- amorphous In-Ga-Zn-O (In:Ga:Zn = 1:4:1), O atom (neighbours Ga at 1.89 Å (which has 4 O), Ga at 1.98 Å (4 O), Ga at 1.98 Å (4 O), In at 2.57 Å (5 O); 2.51 Å from the defect) at an O vacancy (charge +2; the missing O was bonded to 2 In and 1 Ga; nearest metals Ga at 2.2 Å, In at 2.5 Å, In at 2.6 Å, Ga at 3.1 Å and In at 3.4 Å), 1 eV smearing, energy calibration from the experimental ZnO peak position: r²SCAN with a full core hole (remark: such values missed their lab check; a learned potential made the glass) rising-edge energy at 0.25 Mb in the O K-edge absorption spectrum 532.97 eV, normalized first moment of the O K-edge XAS spectrum over 528–548 eV 538.29 eV, position of the 1st of 2 absorption peaks at the O K edge 535.2 eV, E_peak (O K-edge XAS, 2nd of 2 peaks) 538.2 eV